First-principles data

Within HSE06, a doubly H-occupied O vacancy in amorphous indium gallium oxide (In/Ga = 3/1) (remark: a learned potential made the glass; not checked against measurements) is found to have a SD over sites of the vacancy-filling reaction energy per H atom, H2 gas as source, charge 0 before and 0 after filling, E_F = E_CBM of 0.09 eV and a SD over sites of the vacancy-filling reaction energy per H atom, H2 gas as source, charge +2 before and 0 after filling, E_F = E_CBM of 0.33 eV.
two hydrogen atoms substituting for one oxygen atom in a low-density amorphous InGaZnO4 model (5.24 g/cm³) was studied in DD-PBE0 (remark: a learned potential made the glass; not checked against measurements), where its SD over sites of the vacancy-filling reaction energy per H atom, H2 gas as source, charge 0 before and 0 after filling, E_F = E_CBM equals 0.22 eV and its SD over sites of the vacancy-filling reaction energy per H atom, H2 gas as source, charge +2 before and 0 after filling, E_F = E_CBM equals 0.28 eV.
an O vacancy holding one H in amorphous In-Zn oxide (In:Zn = 1:3) was studied in HISS (remark: a learned potential made the glass; not checked against measurements), where its SD over sites of the vacancy-filling reaction energy per H atom, H2 gas as source, charge 0 before and +1 after filling, E_F = E_CBM equals 0.32 eV and its SD over sites of the vacancy-filling reaction energy per H atom, H2 gas as source, charge +2 before and +1 after filling, E_F = E_CBM equals 0.38 eV.
Within HSE06 (relaxed in HSE06), an O vacancy holding two H in amorphous In-Zn oxide (In:Zn = 1:5) (remark: a learned potential made the glass; not checked against measurements) is found to have a SD over sites of the vacancy-filling reaction energy per H atom, H2 gas as source, charge 0 before and 0 after filling, E_F = E_CBM of 0.13 eV and a SD over sites of the vacancy-filling reaction energy per H atom, H2 gas as source, charge +2 before and 0 after filling, E_F = E_CBM of 0.20 eV.
a doubly H-occupied O vacancy in amorphous indium zinc oxide (In/Zn = 5/1) was studied in HSE06 (remark: a learned potential made the glass; not checked against measurements), where its SD over sites of the vacancy-filling reaction energy per H atom, H2 gas as source, charge +2 before and 0 after filling, E_F = E_CBM equals 0.24 eV and its SD over sites of the vacancy-filling reaction energy per H atom, H2 gas as source, charge 0 before and 0 after filling, E_F = E_CBM equals 0.55 eV.
Within HSE06 (relaxed in HSE06), one H atom captured in an O vacancy in a-InGaZnO_x (In:Ga:Zn = 2:1:1) (remark: a learned potential made the glass; not checked against measurements) is found to have a SD over sites of the vacancy-filling reaction energy per H atom, H2 gas as source, charge 0 before and +1 after filling, E_F = E_CBM of 0.32 eV and a SD over sites of the vacancy-filling reaction energy per H atom, H2 gas as source, charge +2 before and +1 after filling, E_F = E_CBM of 0.38 eV.
Within HSE06, an O vacancy holding one H in amorphous Ga-Zn oxide (Ga:Zn = 1:2) (remark: a learned potential made the glass; not checked against measurements) is found to have a SD over sites of the vacancy-filling reaction energy per H atom, H2 gas as source, charge 0 before and +1 after filling, E_F = E_CBM of 0.27 eV and a SD over sites of the vacancy-filling reaction energy per H atom, H2 gas as source, charge +2 before and +1 after filling, E_F = E_CBM of 0.38 eV.
an O vacancy holding one H in amorphous Ga-Zn oxide (Ga:Zn = 2:1) was studied in HSE06 (relaxed in HSE06) (remark: a learned potential made the glass; not checked against measurements), where its SD over sites of the vacancy-filling reaction energy per H atom, H2 gas as source, charge 0 before and +1 after filling, E_F = E_CBM equals 0.36 eV and its SD over sites of the vacancy-filling reaction energy per H atom, H2 gas as source, charge +2 before and +1 after filling, E_F = E_CBM equals 0.50 eV.
Within HSE06 (relaxed in HSE06), one H atom captured in an O vacancy in a-InGaZnO_x (In:Ga:Zn = 10:1:1) (remark: a learned potential made the glass; not checked against measurements) is found to have a SD over sites of the vacancy-filling reaction energy per H atom, H2 gas as source, charge 0 before and +1 after filling, E_F = E_CBM of 0.34 eV and a SD over sites of the vacancy-filling reaction energy per H atom, H2 gas as source, charge +2 before and +1 after filling, E_F = E_CBM of 0.35 eV.
Within r2SCAN, a doubly H-occupied O vacancy in amorphous indium gallium oxide (In/Ga = 1/2) (remark: a learned potential made the glass; not checked against measurements) is found to have a SD over sites of the vacancy-filling reaction energy per H atom, H2 gas as source, charge 0 before and 0 after filling, E_F = E_CBM of 0.13 eV and a SD over sites of the vacancy-filling reaction energy per H atom, H2 gas as source, charge +2 before and 0 after filling, E_F = E_CBM of 0.50 eV.